Calculated properties

binary-encounter-Bethe (BEB) theory on G0W0 levels//ωB97X-D3(BJ) gives gaseous Ga(NHMe)3 (name: tris(methylamido)gallium) (remark: not checked against measurements) an ionization rate constant K_iz for Maxwellian electrons at T_e = 2 eV of 7.9e-16 m³/s, an ionization rate constant K_iz for Maxwellian electrons at T_e = 3 eV of 5.2e-15 m³/s, an ionization rate constant K_iz for Maxwellian electrons at T_e = 5 eV of 3e-14 m³/s and an ionization rate constant K_iz for Maxwellian electrons at T_e = 10 eV of 1.4e-13 m³/s. ωB97X-D3(BJ) predicts that the transition state of the gas-phase ligand exchange Cu(iPr-amd) + SiCl4 → CuCl + SiCl3N(C(CH3)(NCH(CH3)2))(CH(CH3)2) (singlet path; iPr-amd: N,N'-diisopropylacetamidinate) has a Si···N separation in the nascent bond of 2.76 Å and a Mayer bond order of the incipient Si···N bond of 0.17. r2SCAN+rVV10 on rev-vdW-DF2 geometries predicts that an ordered monolayer of the carboxylic acid C5H10O2 (R-COOH → RCOO* + ½ H2, R = butyl) on bare CoSi2(111), ending in a Si-Co-Si trilayer (grafting density 3.28 molecules/nm², 2 per simulation cell) (remark: this kind of calculation missed its lab check; such changes were mostly too negative) has a ΔΦ of -2.36 eV. DD-PBE0 on r2SCAN geometries predicts that an Sn atom dissolved interstitially in amorphous LaAlO3 (charge state +4, E_F at midgap, averaged over the lowest-energy site of each cell) (remark: not checked against measurements; a learned potential made the glass) has an E_sol vs. isolated Sn atom of -2.14 eV. rev-vdW-DF2 gives the band of the Si-O stretch of OH bonded to Hf and Si (one mode per cell) at the reacting site after the step O-HfI3* + H2O → O-HfI2(OH)* + HI (earlier: HfI4 binds at O-H and loses I as HI) on SiO2(101) (α-cristobalite, 4.9 single silanols/nm²) (cell area 1.6 nm²) (remark: the product may have lower forms) an average length of the stretching bonds of 1.693 Å. LAK on r2SCAN+rVV10 geometries predicts that As_S-doped HfS2 (P-3m1) at 1.04% site fraction, 3.1×10²⁰ As/cm³ (layered crystal in bulk form, neutral dopant superlattice, r2SCAN+rVV10 cell parameters of the undoped host, SOC excluded) (remark: not checked against measurements; the valence band edge is ill-defined) has a calculated mean energy of the lowest minority-spin As p level in the gap (above the valence band edge) of 0.10 eV, a calculated bottom of the lowest minority-spin As p level in the gap (above the valence band edge) of 0.01 eV, a calculated top of the lowest minority-spin As p level in the gap (above the valence band edge) of 0.24 eV, a filling of the lowest minority-spin As p level in the gap of 100 % and a share on As of the lowest minority-spin As p level in the gap of 28 %. r²SCAN predicts that substitutional sodium on the aluminum site (Na_Al) in cubic ordered In0.25Al0.75P (P-43m) (alloy with an ordered atomic arrangement) (remark: the spin is unsure) has a number of unpaired electrons per defect of charge +1 of 3, a number of unpaired electrons per defect of charge 0 of 2, a number of unpaired electrons per defect of charge -1 of 1, a number of unpaired electrons per defect of charge -2 of 0.0, a local magnetic moment on the Na atom in charge state +1, within its PAW sphere of 0.02 μB and a local magnetic moment on the Na atom in charge state 0, within its PAW sphere of 0.01 μB. rev-vdW-DF2 gives the band of the bend of OH bonded to Hf and In (the lower in wavenumber of 2 such; one mode per cell) at the reacting site after the step O-H* + InMe3 → O-InMe2* + CH4 on hydroxyl-terminated monoclinic HfO2(-111) with 2.3 terminal and 2.3 bridged OH per nm² (cell area 1.3 nm²) (remark: such values missed their lab check in r2SCAN+rVV10; the product may have lower forms) a harmonic vibrational frequency of 564 cm-1. RPBE on rescaled r2SCAN geometries gives O bound to the Si vacancy in orthorhombic ZrSi2 (zirconium disilicide) (Cmcm) (minimum-energy V_Si site, O neighbors: 1 Si + 2 Zr, incl. E_f(V_Si), μ_O from H2O consumed and H2 formed, μ_Si from elemental Si) (remark: not checked against measurements) a solution energy without ZPE correction of 1.26 eV and a solution energy including r2SCAN zero-point energy of 1.04 eV. HSE06 ΔSCF gives an O atom (bonded to 4 Zr at 2.15 to 2.33 Å; 2.3 Å from the defect's centre; 5.9 Å into the amorphous ZrO2 from the interface) at an O vacancy (charge 0; 5.7 Å into the amorphous ZrO2 from the interface) in a stack of a-ZrO2/a-Al2O3 stack (remark: atoms' shifts narrowly missed their lab check; one small model of the interface; includes a wider rearrangement of the stack) an O 1s core-level shift with respect to the mean binding energy in the interior of a-ZrO2 without the defect of 0.49 eV. RPBE//rev-vdW-DF2 predicts that the reaction AlH3(N(CH3)3)* → AlH3* + N(CH3)3* on Ru(0001) precovered with 11.8 F per nm² (1.02 nm² cell) (remark: an adsorbed state may be short-lived; it may split as it lands; only an estimate, as no saddle converged) has an activation energy from the adsorbed reactant of 2.03 eV. PBEsol ΔSCF on HSE06 geometries predicts that a Hf atom (bonded to 6 O at 1.99 to 2.23 Å; 4.7 Å from the defect's centre; 1.6 Å into the amorphous HfO2 from the interface) at an O vacancy with added H (charge +3; 1.2 Å into the amorphous HfO2 from the interface) in a stack of a-HfO2/a-Al2O3 stack (remark: atoms' shifts narrowly missed their lab check; one small model of the interface; includes a wider rearrangement of the stack; atoms move off their sites; the passivant doesn't stay bonded at the defect; the frozen core made Hf's shifts 21% too large in test molecules) has a Hf 4f core-level shift (CLS) referenced to the same atom in the defect-free cell of 0.17 eV, a Hf 4f core-level shift in the initial-state approximation, with respect to the same atom in the absence of the defect of 0.16 eV and a final-state contribution to the Hf 4f core-level shift relative to the same atom without the defect of 0.01 eV.